Calculated properties

Compound  Space group  Functional  Result  lab value
CaFeO2  P-4m2, No. 115  HSE06  computed least direct gap 2.18 eV  -
AlBrCl3Na  Cm, No. 8  HSE06  computed least direct gap 6.12 eV  -
F3SnTl  Amm2, No. 38  HSE06  computed least direct gap 3.14 eV  -
Na2BeSiO4  I-4  r²SCAN  computed least direct gap 5.84 eV  -
LuAlB2O6  C2/c  PBE0  computed least direct gap 8.93 eV; density 6.29 g/cm³  -
AgO  I41/a  HSE06  computed least direct gap 1.13 eV  -
silver(I) perrhenate (AgReO4)  P3121, No. 152  HSE06  computed least direct gap 3.99 eV  -
LiAlTiO4  P4122  HSE06  computed least direct gap 4.74 eV  -
indium titanate (In2TiO5)  Pnma, No. 62  r²SCAN  computed least direct gap 2.78 eV  -
pseudowollastonite (monocalcium silicate)  C2/c, No. 15  HSE06  computed least direct gap 6.54 eV  -
CaB2O4  Pbcn  HSE06  computed least direct gap 7.21 eV; density 2.67 g/cm³; energy above competing phases 24 meV/atom  density = 2.715 g/cm³ (single crystal, X-ray density, X-ray diffraction)
CoKO2  R-3m, No. 166  HSE06  computed least direct gap 4.26 eV  -
CsKO  P4/nmm  HSE06  computed least direct gap 2.86 eV  -
AgK2NbO4  Amm2, No. 38  HSE06  computed least direct gap 3.70 eV  -
IMoTe4  P-1, No. 2  HSE06  computed least direct gap 1.12 eV  -
CrMnTe2  P42/mmc, No. 131  r2SCAN+rVV10  computed least direct gap 1.34 eV  -